Calculated properties

Within Boltzmann equation in r2SCAN, with F's mass set to 1, SrAlGeF (space group P3m1) (temperature: 300, mass of: F, mass: 1.0) is found to have a mean lattice thermal conductivity at 300 K by the Boltzmann equation in r2SCAN, with one element's mass changed of 5.93 W/(m K), a lattice thermal conductivity in its best direction at 300 K by the Boltzmann equation in r2SCAN, with one element's mass changed of 6.53 W/(m K), a lattice thermal conductivity in its worst direction at 300 K by the Boltzmann equation in r2SCAN, with one element's mass changed of 4.74 W/(m K), a ratio of the best direction's lattice thermal conductivity to the worst's at 300 K by the Boltzmann equation in r2SCAN, with one element's mass changed of 1.38, a mean lattice thermal conductivity with one isotope of each element at 300 K by the Boltzmann equation in r2SCAN, with one element's mass changed of 6.07 W/(m K) and a mean width of the phonons, as a share of their frequency, at 300 K by the Boltzmann equation in r2SCAN, with one element's mass changed of 1.44 %.

LaY3S6 (space group P21/m) (temperature: 300, mass of: Y, mass: 45.0) was studied in Boltzmann equation in r2SCAN+rVV10, with Y's mass set to 45, where its mean lattice thermal conductivity at 300 K by the Boltzmann equation in r2SCAN, with one element's mass changed equals 3.91 W/(m K), its lattice thermal conductivity in its best direction at 300 K by the Boltzmann equation in r2SCAN, with one element's mass changed equals 5.40 W/(m K), its lattice thermal conductivity in its worst direction at 300 K by the Boltzmann equation in r2SCAN, with one element's mass changed equals 2.68 W/(m K), its ratio of the best direction's lattice thermal conductivity to the worst's at 300 K by the Boltzmann equation in r2SCAN, with one element's mass changed equals 2.01, its mean lattice thermal conductivity with one isotope of each element at 300 K by the Boltzmann equation in r2SCAN, with one element's mass changed equals 3.92 W/(m K) and its mean width of the phonons, as a share of their frequency, at 300 K by the Boltzmann equation in r2SCAN, with one element's mass changed equals 1.22 %.

Within Boltzmann equation in r2SCAN, with Ba's mass set to 87.6, Ba2Ga2O5 (space group Pbca) (temperature: 300, mass of: Ba, mass: 87.6) is found to have a mean lattice thermal conductivity at 300 K by the Boltzmann equation in r2SCAN, with one element's mass changed of 2.07 W/(m K), a lattice thermal conductivity in its best direction at 300 K by the Boltzmann equation in r2SCAN, with one element's mass changed of 2.48 W/(m K), a lattice thermal conductivity in its worst direction at 300 K by the Boltzmann equation in r2SCAN, with one element's mass changed of 1.55 W/(m K), a ratio of the best direction's lattice thermal conductivity to the worst's at 300 K by the Boltzmann equation in r2SCAN, with one element's mass changed of 1.60, a mean lattice thermal conductivity with one isotope of each element at 300 K by the Boltzmann equation in r2SCAN, with one element's mass changed of 2.11 W/(m K) and a mean width of the phonons, as a share of their frequency, at 300 K by the Boltzmann equation in r2SCAN, with one element's mass changed of 2.65 %.

Zn3SeS2 (space group Cc) (temperature: 300, mass of: Se, mass: 32.1) was studied in Boltzmann equation in r2SCAN, with Se's mass set to 32.1, where its mean lattice thermal conductivity at 300 K by the Boltzmann equation in r2SCAN, with one element's mass changed equals 28.48 W/(m K), its lattice thermal conductivity in its best direction at 300 K by the Boltzmann equation in r2SCAN, with one element's mass changed equals 30.05 W/(m K), its lattice thermal conductivity in its worst direction at 300 K by the Boltzmann equation in r2SCAN, with one element's mass changed equals 27.29 W/(m K), its ratio of the best direction's lattice thermal conductivity to the worst's at 300 K by the Boltzmann equation in r2SCAN, with one element's mass changed equals 1.10, its mean lattice thermal conductivity with one isotope of each element at 300 K by the Boltzmann equation in r2SCAN, with one element's mass changed equals 30.91 W/(m K) and its mean width of the phonons, as a share of their frequency, at 300 K by the Boltzmann equation in r2SCAN, with one element's mass changed equals 1.77 %.

Ca2PbSi3O9 (space group P-1) (temperature: 300, mass of: Pb, mass: 137.3) was studied in Boltzmann equation in r2SCAN, with Pb's mass set to 137.3, where its mean lattice thermal conductivity at 300 K by the Boltzmann equation in r2SCAN, with one element's mass changed equals 2.01 W/(m K), its lattice thermal conductivity in its best direction at 300 K by the Boltzmann equation in r2SCAN, with one element's mass changed equals 2.55 W/(m K), its lattice thermal conductivity in its worst direction at 300 K by the Boltzmann equation in r2SCAN, with one element's mass changed equals 1.65 W/(m K), its ratio of the best direction's lattice thermal conductivity to the worst's at 300 K by the Boltzmann equation in r2SCAN, with one element's mass changed equals 1.54, its mean lattice thermal conductivity with one isotope of each element at 300 K by the Boltzmann equation in r2SCAN, with one element's mass changed equals 2.02 W/(m K) and its mean width of the phonons, as a share of their frequency, at 300 K by the Boltzmann equation in r2SCAN, with one element's mass changed equals 2.47 %.

Sc2TiO5 (space group Cmc21) (temperature: 300, mass of: Sc, mass: 138.9) was studied in Boltzmann equation in r2SCAN, with Sc's mass set to 138.9, where its mean lattice thermal conductivity at 300 K by the Boltzmann equation in r2SCAN, with one element's mass changed equals 7.59 W/(m K), its lattice thermal conductivity in its best direction at 300 K by the Boltzmann equation in r2SCAN, with one element's mass changed equals 8.72 W/(m K), its lattice thermal conductivity in its worst direction at 300 K by the Boltzmann equation in r2SCAN, with one element's mass changed equals 5.81 W/(m K), its ratio of the best direction's lattice thermal conductivity to the worst's at 300 K by the Boltzmann equation in r2SCAN, with one element's mass changed equals 1.50, its mean lattice thermal conductivity with one isotope of each element at 300 K by the Boltzmann equation in r2SCAN, with one element's mass changed equals 7.59 W/(m K) and its mean width of the phonons, as a share of their frequency, at 300 K by the Boltzmann equation in r2SCAN, with one element's mass changed equals 2.46 %.

Mg2Ge3O8 (space group C2/m) (temperature: 300, mass of: Mg, mass: 74.0) was studied in Boltzmann equation in r2SCAN, with Mg's mass set to 74, where its mean lattice thermal conductivity at 300 K by the Boltzmann equation in r2SCAN, with one element's mass changed equals 15.15 W/(m K), its lattice thermal conductivity in its best direction at 300 K by the Boltzmann equation in r2SCAN, with one element's mass changed equals 18.65 W/(m K), its lattice thermal conductivity in its worst direction at 300 K by the Boltzmann equation in r2SCAN, with one element's mass changed equals 12.48 W/(m K), its ratio of the best direction's lattice thermal conductivity to the worst's at 300 K by the Boltzmann equation in r2SCAN, with one element's mass changed equals 1.49, its mean lattice thermal conductivity with one isotope of each element at 300 K by the Boltzmann equation in r2SCAN, with one element's mass changed equals 15.53 W/(m K) and its mean width of the phonons, as a share of their frequency, at 300 K by the Boltzmann equation in r2SCAN, with one element's mass changed equals 1.47 %.

Within Boltzmann equation in r2SCAN, with Al's mass set to 69.7, normal spinel MgAl2O4 (temperature: 300, grain: 20, mass of: Al, mass: 69.7) is found to have a mean lattice thermal conductivity at 300 K by the Boltzmann equation in r2SCAN, with one element's mass changed of 28.67 W/(m K), a lattice thermal conductivity in its best direction at 300 K by the Boltzmann equation in r2SCAN, with one element's mass changed of 28.67 W/(m K), a lattice thermal conductivity in its worst direction at 300 K by the Boltzmann equation in r2SCAN, with one element's mass changed of 28.67 W/(m K), a ratio of the best direction's lattice thermal conductivity to the worst's at 300 K by the Boltzmann equation in r2SCAN, with one element's mass changed of 1.00, a mean lattice thermal conductivity with one isotope of each element at 300 K by the Boltzmann equation in r2SCAN, with one element's mass changed of 28.84 W/(m K) and a mean width of the phonons, as a share of their frequency, at 300 K by the Boltzmann equation in r2SCAN, with one element's mass changed of 1.10 %.

LuSe2 (space group C2/m) (temperature: 300, mass of: Lu, mass: 45.0) was studied in Boltzmann equation in r2SCAN, with Lu's mass set to 45, where its mean lattice thermal conductivity at 300 K by the Boltzmann equation in r2SCAN, with one element's mass changed equals 5.17 W/(m K), its lattice thermal conductivity in its best direction at 300 K by the Boltzmann equation in r2SCAN, with one element's mass changed equals 7.04 W/(m K), its lattice thermal conductivity in its worst direction at 300 K by the Boltzmann equation in r2SCAN, with one element's mass changed equals 2.05 W/(m K), its ratio of the best direction's lattice thermal conductivity to the worst's at 300 K by the Boltzmann equation in r2SCAN, with one element's mass changed equals 3.43, its mean lattice thermal conductivity with one isotope of each element at 300 K by the Boltzmann equation in r2SCAN, with one element's mass changed equals 5.26 W/(m K) and its mean width of the phonons, as a share of their frequency, at 300 K by the Boltzmann equation in r2SCAN, with one element's mass changed equals 1.59 %.

Mg2In2Te5 (space group P-3m1) (temperature: 300, mass of: In, mass: 69.7) was studied in Boltzmann equation in r2SCAN+rVV10, with In's mass set to 69.7, where its mean lattice thermal conductivity at 300 K by the Boltzmann equation in r2SCAN, with one element's mass changed equals 1.61 W/(m K), its lattice thermal conductivity in its best direction at 300 K by the Boltzmann equation in r2SCAN, with one element's mass changed equals 2.11 W/(m K), its lattice thermal conductivity in its worst direction at 300 K by the Boltzmann equation in r2SCAN, with one element's mass changed equals 0.62 W/(m K), its ratio of the best direction's lattice thermal conductivity to the worst's at 300 K by the Boltzmann equation in r2SCAN, with one element's mass changed equals 3.40, its mean lattice thermal conductivity with one isotope of each element at 300 K by the Boltzmann equation in r2SCAN, with one element's mass changed equals 1.62 W/(m K) and its mean width of the phonons, as a share of their frequency, at 300 K by the Boltzmann equation in r2SCAN, with one element's mass changed equals 5.11 %.

BeAs2 (space group I4122) (temperature: 300, mass of: Be, mass: 65.4) was studied in Boltzmann equation in r2SCAN+rVV10, with Be's mass set to 65.4, where its mean lattice thermal conductivity at 300 K by the Boltzmann equation in r2SCAN, with one element's mass changed equals 4.64 W/(m K), its lattice thermal conductivity in its best direction at 300 K by the Boltzmann equation in r2SCAN, with one element's mass changed equals 5.73 W/(m K), its lattice thermal conductivity in its worst direction at 300 K by the Boltzmann equation in r2SCAN, with one element's mass changed equals 4.09 W/(m K), its ratio of the best direction's lattice thermal conductivity to the worst's at 300 K by the Boltzmann equation in r2SCAN, with one element's mass changed equals 1.40, its mean lattice thermal conductivity with one isotope of each element at 300 K by the Boltzmann equation in r2SCAN, with one element's mass changed equals 4.64 W/(m K) and its mean width of the phonons, as a share of their frequency, at 300 K by the Boltzmann equation in r2SCAN, with one element's mass changed equals 1.68 %.

NaGeSbO5 (space group C2/c) (temperature: 300, mass of: Na, mass: 4.0) was studied in Boltzmann equation in r2SCAN+rVV10, with Na's mass set to 4, where its mean lattice thermal conductivity at 300 K by the Boltzmann equation in r2SCAN, with one element's mass changed equals 5.74 W/(m K), its lattice thermal conductivity in its best direction at 300 K by the Boltzmann equation in r2SCAN, with one element's mass changed equals 7.94 W/(m K), its lattice thermal conductivity in its worst direction at 300 K by the Boltzmann equation in r2SCAN, with one element's mass changed equals 4.23 W/(m K), its ratio of the best direction's lattice thermal conductivity to the worst's at 300 K by the Boltzmann equation in r2SCAN, with one element's mass changed equals 1.88, its mean lattice thermal conductivity with one isotope of each element at 300 K by the Boltzmann equation in r2SCAN, with one element's mass changed equals 5.76 W/(m K) and its mean width of the phonons, as a share of their frequency, at 300 K by the Boltzmann equation in r2SCAN, with one element's mass changed equals 2.92 %.

chalcopyrite LiAlTe2 (temperature: 300, mass of: Li, mass: 107.9) was studied in Boltzmann equation in r2SCAN, with Li's mass set to 107.9, where its mean lattice thermal conductivity at 300 K by the Boltzmann equation in r2SCAN, with one element's mass changed equals 2.79 W/(m K), its lattice thermal conductivity in its best direction at 300 K by the Boltzmann equation in r2SCAN, with one element's mass changed equals 3.04 W/(m K), its lattice thermal conductivity in its worst direction at 300 K by the Boltzmann equation in r2SCAN, with one element's mass changed equals 2.66 W/(m K), its ratio of the best direction's lattice thermal conductivity to the worst's at 300 K by the Boltzmann equation in r2SCAN, with one element's mass changed equals 1.14, its mean lattice thermal conductivity with one isotope of each element at 300 K by the Boltzmann equation in r2SCAN, with one element's mass changed equals 2.84 W/(m K) and its mean width of the phonons, as a share of their frequency, at 300 K by the Boltzmann equation in r2SCAN, with one element's mass changed equals 1.54 %.

Within Boltzmann equation in r2SCAN, with Sr's mass set to 1, SrW4O12 (space group Im-3m) (temperature: 300, grain: 20, mass of: Sr, mass: 1.0) (remark: without scattering by electrons; metallic, and in good metals electrons carry most of the heat; the lattice part leaves out scattering by electrons, so may be too high) is found to have a mean lattice thermal conductivity at 300 K by the Boltzmann equation in r2SCAN, with one element's mass changed of 28.91 W/(m K), a lattice thermal conductivity in its best direction at 300 K by the Boltzmann equation in r2SCAN, with one element's mass changed of 28.91 W/(m K), a lattice thermal conductivity in its worst direction at 300 K by the Boltzmann equation in r2SCAN, with one element's mass changed of 28.91 W/(m K), a ratio of the best direction's lattice thermal conductivity to the worst's at 300 K by the Boltzmann equation in r2SCAN, with one element's mass changed of 1.00, a mean lattice thermal conductivity with one isotope of each element at 300 K by the Boltzmann equation in r2SCAN, with one element's mass changed of 29.07 W/(m K) and a lattice thermal conductivity along a at 300 K by the Boltzmann equation in r2SCAN, with one element's mass changed of 28.91 W/(m K).

zhangpeishanite (BaClF) (temperature: 300, mass of: Cl, mass: 79.9) was studied in Boltzmann equation in r2SCAN, with Cl's mass set to 79.9, where its mean lattice thermal conductivity at 300 K by the Boltzmann equation in r2SCAN, with one element's mass changed equals 2.88 W/(m K), its lattice thermal conductivity in its best direction at 300 K by the Boltzmann equation in r2SCAN, with one element's mass changed equals 3.15 W/(m K), its lattice thermal conductivity in its worst direction at 300 K by the Boltzmann equation in r2SCAN, with one element's mass changed equals 2.33 W/(m K), its ratio of the best direction's lattice thermal conductivity to the worst's at 300 K by the Boltzmann equation in r2SCAN, with one element's mass changed equals 1.35, its mean lattice thermal conductivity with one isotope of each element at 300 K by the Boltzmann equation in r2SCAN, with one element's mass changed equals 2.93 W/(m K) and its mean width of the phonons, as a share of their frequency, at 300 K by the Boltzmann equation in r2SCAN, with one element's mass changed equals 2.16 %.

Within Boltzmann equation in r2SCAN, with Ca's mass set to 157.2, CaSc2O4 (space group Pnma) (temperature: 300, mass of: Ca, mass: 157.2) is found to have a mean lattice thermal conductivity at 300 K by the Boltzmann equation in r2SCAN, with one element's mass changed of 5.42 W/(m K), a lattice thermal conductivity in its best direction at 300 K by the Boltzmann equation in r2SCAN, with one element's mass changed of 9.20 W/(m K), a lattice thermal conductivity in its worst direction at 300 K by the Boltzmann equation in r2SCAN, with one element's mass changed of 3.10 W/(m K), a ratio of the best direction's lattice thermal conductivity to the worst's at 300 K by the Boltzmann equation in r2SCAN, with one element's mass changed of 2.97, a mean lattice thermal conductivity with one isotope of each element at 300 K by the Boltzmann equation in r2SCAN, with one element's mass changed of 5.49 W/(m K) and a mean width of the phonons, as a share of their frequency, at 300 K by the Boltzmann equation in r2SCAN, with one element's mass changed of 1.99 %.

Within Boltzmann equation in r2SCAN, with In's mass set to 45, Sc4In2O9 (space group P-3c1) (temperature: 300, mass of: In, mass: 45.0) is found to have a mean lattice thermal conductivity at 300 K by the Boltzmann equation in r2SCAN, with one element's mass changed of 13.78 W/(m K), a lattice thermal conductivity in its best direction at 300 K by the Boltzmann equation in r2SCAN, with one element's mass changed of 14.01 W/(m K), a lattice thermal conductivity in its worst direction at 300 K by the Boltzmann equation in r2SCAN, with one element's mass changed of 13.66 W/(m K), a ratio of the best direction's lattice thermal conductivity to the worst's at 300 K by the Boltzmann equation in r2SCAN, with one element's mass changed of 1.03, a mean lattice thermal conductivity with one isotope of each element at 300 K by the Boltzmann equation in r2SCAN, with one element's mass changed of 13.86 W/(m K) and a mean width of the phonons, as a share of their frequency, at 300 K by the Boltzmann equation in r2SCAN, with one element's mass changed of 1.44 %.

Within Boltzmann equation in r2SCAN, with N's mass set to 48, TiMoN2 (space group P63/mmc) (temperature: 300, mass of: N, mass: 48.0) (remark: without scattering by electrons; metallic, and in good metals electrons carry most of the heat; the lattice part leaves out scattering by electrons, so may be too high) is found to have a mean lattice thermal conductivity at 300 K by the Boltzmann equation in r2SCAN, with one element's mass changed of 50.46 W/(m K), a lattice thermal conductivity in its best direction at 300 K by the Boltzmann equation in r2SCAN, with one element's mass changed of 61.34 W/(m K), a lattice thermal conductivity in its worst direction at 300 K by the Boltzmann equation in r2SCAN, with one element's mass changed of 28.69 W/(m K), a ratio of the best direction's lattice thermal conductivity to the worst's at 300 K by the Boltzmann equation in r2SCAN, with one element's mass changed of 2.14, a mean lattice thermal conductivity with one isotope of each element at 300 K by the Boltzmann equation in r2SCAN, with one element's mass changed of 64.83 W/(m K) and a lattice thermal conductivity along a at 300 K by the Boltzmann equation in r2SCAN, with one element's mass changed of 61.34 W/(m K).

LiAlSi (space group F-43m) (temperature: 300, mass of: Al, mass: 69.7) was studied in Boltzmann equation in r2SCAN, with Al's mass set to 69.7, where its mean lattice thermal conductivity at 300 K by the Boltzmann equation in r2SCAN, with one element's mass changed equals 17.73 W/(m K), its lattice thermal conductivity in its best direction at 300 K by the Boltzmann equation in r2SCAN, with one element's mass changed equals 17.73 W/(m K), its lattice thermal conductivity in its worst direction at 300 K by the Boltzmann equation in r2SCAN, with one element's mass changed equals 17.73 W/(m K), its ratio of the best direction's lattice thermal conductivity to the worst's at 300 K by the Boltzmann equation in r2SCAN, with one element's mass changed equals 1.00, its mean lattice thermal conductivity with one isotope of each element at 300 K by the Boltzmann equation in r2SCAN, with one element's mass changed equals 17.80 W/(m K) and its mean width of the phonons, as a share of their frequency, at 300 K by the Boltzmann equation in r2SCAN, with one element's mass changed equals 1.31 %.

Cd5TeS4 (space group I-4m2) (temperature: 300, mass of: Te, mass: 32.1) was studied in Boltzmann equation in r2SCAN, with Te's mass set to 32.1, where its mean lattice thermal conductivity at 300 K by the Boltzmann equation in r2SCAN, with one element's mass changed equals 6.05 W/(m K), its lattice thermal conductivity in its best direction at 300 K by the Boltzmann equation in r2SCAN, with one element's mass changed equals 6.69 W/(m K), its lattice thermal conductivity in its worst direction at 300 K by the Boltzmann equation in r2SCAN, with one element's mass changed equals 4.77 W/(m K), its ratio of the best direction's lattice thermal conductivity to the worst's at 300 K by the Boltzmann equation in r2SCAN, with one element's mass changed equals 1.40, its mean lattice thermal conductivity with one isotope of each element at 300 K by the Boltzmann equation in r2SCAN, with one element's mass changed equals 6.22 W/(m K) and its mean width of the phonons, as a share of their frequency, at 300 K by the Boltzmann equation in r2SCAN, with one element's mass changed equals 1.17 %.

Zn4SeS3 (space group P-43m) (temperature: 300, mass of: S, mass: 79.0) was studied in Boltzmann equation in r2SCAN, with S's mass set to 79, where its mean lattice thermal conductivity at 300 K by the Boltzmann equation in r2SCAN, with one element's mass changed equals 20.34 W/(m K), its lattice thermal conductivity in its best direction at 300 K by the Boltzmann equation in r2SCAN, with one element's mass changed equals 20.34 W/(m K), its lattice thermal conductivity in its worst direction at 300 K by the Boltzmann equation in r2SCAN, with one element's mass changed equals 20.34 W/(m K), its ratio of the best direction's lattice thermal conductivity to the worst's at 300 K by the Boltzmann equation in r2SCAN, with one element's mass changed equals 1.00, its mean lattice thermal conductivity with one isotope of each element at 300 K by the Boltzmann equation in r2SCAN, with one element's mass changed equals 21.45 W/(m K) and its mean width of the phonons, as a share of their frequency, at 300 K by the Boltzmann equation in r2SCAN, with one element's mass changed equals 0.77 %.

MgPtAu2O4 (space group P2/m) (temperature: 300, grain: 20, mass of: Mg, mass: 195.1) was studied in Boltzmann equation in r2SCAN, with Mg's mass set to 195.1, where its mean lattice thermal conductivity at 300 K by the Boltzmann equation in r2SCAN, with one element's mass changed equals 18.86 W/(m K), its lattice thermal conductivity in its best direction at 300 K by the Boltzmann equation in r2SCAN, with one element's mass changed equals 24.39 W/(m K), its lattice thermal conductivity in its worst direction at 300 K by the Boltzmann equation in r2SCAN, with one element's mass changed equals 10.78 W/(m K), its ratio of the best direction's lattice thermal conductivity to the worst's at 300 K by the Boltzmann equation in r2SCAN, with one element's mass changed equals 2.26, its mean lattice thermal conductivity with one isotope of each element at 300 K by the Boltzmann equation in r2SCAN, with one element's mass changed equals 19.73 W/(m K) and its mean width of the phonons, as a share of their frequency, at 300 K by the Boltzmann equation in r2SCAN, with one element's mass changed equals 0.65 %.

In3AsSe6 (space group P-1) (temperature: 300, grain: 20, mass of: Se, mass: 127.6) was studied in Boltzmann equation in r2SCAN+rVV10, with Se's mass set to 127.6, where its mean lattice thermal conductivity at 300 K by the Boltzmann equation in r2SCAN, with one element's mass changed equals 0.80 W/(m K), its lattice thermal conductivity in its best direction at 300 K by the Boltzmann equation in r2SCAN, with one element's mass changed equals 1.18 W/(m K), its lattice thermal conductivity in its worst direction at 300 K by the Boltzmann equation in r2SCAN, with one element's mass changed equals 0.52 W/(m K), its ratio of the best direction's lattice thermal conductivity to the worst's at 300 K by the Boltzmann equation in r2SCAN, with one element's mass changed equals 2.27, its mean lattice thermal conductivity with one isotope of each element at 300 K by the Boltzmann equation in r2SCAN, with one element's mass changed equals 0.81 W/(m K) and its mean width of the phonons, as a share of their frequency, at 300 K by the Boltzmann equation in r2SCAN, with one element's mass changed equals 3.64 %.

CuCd2GaSe4 (space group I-42m) (temperature: 300, grain: 20, mass of: Cd, mass: 65.4) was studied in Boltzmann equation in r2SCAN, with Cd's mass set to 65.4, where its mean lattice thermal conductivity at 300 K by the Boltzmann equation in r2SCAN, with one element's mass changed equals 3.92 W/(m K), its lattice thermal conductivity in its best direction at 300 K by the Boltzmann equation in r2SCAN, with one element's mass changed equals 3.97 W/(m K), its lattice thermal conductivity in its worst direction at 300 K by the Boltzmann equation in r2SCAN, with one element's mass changed equals 3.82 W/(m K), its ratio of the best direction's lattice thermal conductivity to the worst's at 300 K by the Boltzmann equation in r2SCAN, with one element's mass changed equals 1.04, its mean lattice thermal conductivity with one isotope of each element at 300 K by the Boltzmann equation in r2SCAN, with one element's mass changed equals 3.96 W/(m K) and its mean width of the phonons, as a share of their frequency, at 300 K by the Boltzmann equation in r2SCAN, with one element's mass changed equals 2.24 %.

Within Boltzmann equation in r2SCAN, with Si's mass set to 72.6, Li2CaSiO4 (space group I-42m) (temperature: 300, mass of: Si, mass: 72.6) is found to have a mean lattice thermal conductivity at 300 K by the Boltzmann equation in r2SCAN, with one element's mass changed of 8.42 W/(m K), a lattice thermal conductivity in its best direction at 300 K by the Boltzmann equation in r2SCAN, with one element's mass changed of 9.55 W/(m K), a lattice thermal conductivity in its worst direction at 300 K by the Boltzmann equation in r2SCAN, with one element's mass changed of 6.18 W/(m K), a ratio of the best direction's lattice thermal conductivity to the worst's at 300 K by the Boltzmann equation in r2SCAN, with one element's mass changed of 1.55, a mean lattice thermal conductivity with one isotope of each element at 300 K by the Boltzmann equation in r2SCAN, with one element's mass changed of 8.58 W/(m K) and a mean width of the phonons, as a share of their frequency, at 300 K by the Boltzmann equation in r2SCAN, with one element's mass changed of 1.70 %.

Within Boltzmann equation in r2SCAN, with Cd's mass set to 200.6, CdBeSe2 (space group I-42d) (temperature: 300, mass of: Cd, mass: 200.6) is found to have a mean lattice thermal conductivity at 300 K by the Boltzmann equation in r2SCAN, with one element's mass changed of 5.48 W/(m K), a lattice thermal conductivity in its best direction at 300 K by the Boltzmann equation in r2SCAN, with one element's mass changed of 5.82 W/(m K), a lattice thermal conductivity in its worst direction at 300 K by the Boltzmann equation in r2SCAN, with one element's mass changed of 4.81 W/(m K), a ratio of the best direction's lattice thermal conductivity to the worst's at 300 K by the Boltzmann equation in r2SCAN, with one element's mass changed of 1.21, a mean lattice thermal conductivity with one isotope of each element at 300 K by the Boltzmann equation in r2SCAN, with one element's mass changed of 5.63 W/(m K) and a mean width of the phonons, as a share of their frequency, at 300 K by the Boltzmann equation in r2SCAN, with one element's mass changed of 1.17 %.

Zn2GeS4 (space group I-42m) (temperature: 300, mass of: S, mass: 79.0) was studied in Boltzmann equation in r2SCAN+rVV10, with S's mass set to 79, where its mean lattice thermal conductivity at 300 K by the Boltzmann equation in r2SCAN, with one element's mass changed equals 9.03 W/(m K), its lattice thermal conductivity in its best direction at 300 K by the Boltzmann equation in r2SCAN, with one element's mass changed equals 12.65 W/(m K), its lattice thermal conductivity in its worst direction at 300 K by the Boltzmann equation in r2SCAN, with one element's mass changed equals 7.22 W/(m K), its ratio of the best direction's lattice thermal conductivity to the worst's at 300 K by the Boltzmann equation in r2SCAN, with one element's mass changed equals 1.75, its mean lattice thermal conductivity with one isotope of each element at 300 K by the Boltzmann equation in r2SCAN, with one element's mass changed equals 9.24 W/(m K) and its mean width of the phonons, as a share of their frequency, at 300 K by the Boltzmann equation in r2SCAN, with one element's mass changed equals 0.84 %.

Within Boltzmann equation in r2SCAN, with Ta's mass set to 92.9, SnTa2O6 (space group C2/c) (temperature: 300, mass of: Ta, mass: 92.9) is found to have a mean lattice thermal conductivity at 300 K by the Boltzmann equation in r2SCAN, with one element's mass changed of 3.23 W/(m K), a lattice thermal conductivity in its best direction at 300 K by the Boltzmann equation in r2SCAN, with one element's mass changed of 4.24 W/(m K), a lattice thermal conductivity in its worst direction at 300 K by the Boltzmann equation in r2SCAN, with one element's mass changed of 2.35 W/(m K), a ratio of the best direction's lattice thermal conductivity to the worst's at 300 K by the Boltzmann equation in r2SCAN, with one element's mass changed of 1.80, a mean lattice thermal conductivity with one isotope of each element at 300 K by the Boltzmann equation in r2SCAN, with one element's mass changed of 3.24 W/(m K) and a mean width of the phonons, as a share of their frequency, at 300 K by the Boltzmann equation in r2SCAN, with one element's mass changed of 3.13 %.

Within Boltzmann equation in r2SCAN, with Zn's mass set to 170, ZnAlAsS (space group R3m) (temperature: 300, mass of: Zn, mass: 170.0) is found to have a mean lattice thermal conductivity at 300 K by the Boltzmann equation in r2SCAN, with one element's mass changed of 12.26 W/(m K), a lattice thermal conductivity in its best direction at 300 K by the Boltzmann equation in r2SCAN, with one element's mass changed of 13.59 W/(m K), a lattice thermal conductivity in its worst direction at 300 K by the Boltzmann equation in r2SCAN, with one element's mass changed of 9.61 W/(m K), a ratio of the best direction's lattice thermal conductivity to the worst's at 300 K by the Boltzmann equation in r2SCAN, with one element's mass changed of 1.41, a mean lattice thermal conductivity with one isotope of each element at 300 K by the Boltzmann equation in r2SCAN, with one element's mass changed of 13.17 W/(m K) and a mean width of the phonons, as a share of their frequency, at 300 K by the Boltzmann equation in r2SCAN, with one element's mass changed of 1.00 %.

ZnGaAsS (space group R3m) (temperature: 300, mass of: Ga, mass: 27.0) was studied in Boltzmann equation in r2SCAN, with Ga's mass set to 27, where its mean lattice thermal conductivity at 300 K by the Boltzmann equation in r2SCAN, with one element's mass changed equals 20.24 W/(m K), its lattice thermal conductivity in its best direction at 300 K by the Boltzmann equation in r2SCAN, with one element's mass changed equals 20.59 W/(m K), its lattice thermal conductivity in its worst direction at 300 K by the Boltzmann equation in r2SCAN, with one element's mass changed equals 19.54 W/(m K), its ratio of the best direction's lattice thermal conductivity to the worst's at 300 K by the Boltzmann equation in r2SCAN, with one element's mass changed equals 1.05, its mean lattice thermal conductivity with one isotope of each element at 300 K by the Boltzmann equation in r2SCAN, with one element's mass changed equals 20.93 W/(m K) and its mean width of the phonons, as a share of their frequency, at 300 K by the Boltzmann equation in r2SCAN, with one element's mass changed equals 1.04 %.

Within Boltzmann equation in r2SCAN+D4, with Sb's mass set to 74.9, Ge2SiSb3 (space group C2/m) (temperature: 300, mass of: Sb, mass: 74.9) is found to have a mean lattice thermal conductivity at 300 K by the Boltzmann equation in r2SCAN, with one element's mass changed of 10.39 W/(m K), a lattice thermal conductivity in its best direction at 300 K by the Boltzmann equation in r2SCAN, with one element's mass changed of 19.41 W/(m K), a lattice thermal conductivity in its worst direction at 300 K by the Boltzmann equation in r2SCAN, with one element's mass changed of 2.35 W/(m K), a ratio of the best direction's lattice thermal conductivity to the worst's at 300 K by the Boltzmann equation in r2SCAN, with one element's mass changed of 8.28, a mean lattice thermal conductivity with one isotope of each element at 300 K by the Boltzmann equation in r2SCAN, with one element's mass changed of 10.80 W/(m K) and a mean width of the phonons, as a share of their frequency, at 300 K by the Boltzmann equation in r2SCAN, with one element's mass changed of 0.60 %.

Within Boltzmann equation in r2SCAN+rVV10, with Ba's mass set to 85.5, BaGaGe2As3 (space group Pnma) (temperature: 300, mass of: Ba, mass: 85.5) is found to have a mean lattice thermal conductivity at 300 K by the Boltzmann equation in r2SCAN, with one element's mass changed of 3.13 W/(m K), a lattice thermal conductivity in its best direction at 300 K by the Boltzmann equation in r2SCAN, with one element's mass changed of 6.02 W/(m K), a lattice thermal conductivity in its worst direction at 300 K by the Boltzmann equation in r2SCAN, with one element's mass changed of 1.12 W/(m K), a ratio of the best direction's lattice thermal conductivity to the worst's at 300 K by the Boltzmann equation in r2SCAN, with one element's mass changed of 5.37, a mean lattice thermal conductivity with one isotope of each element at 300 K by the Boltzmann equation in r2SCAN, with one element's mass changed of 3.19 W/(m K) and a mean width of the phonons, as a share of their frequency, at 300 K by the Boltzmann equation in r2SCAN, with one element's mass changed of 0.90 %.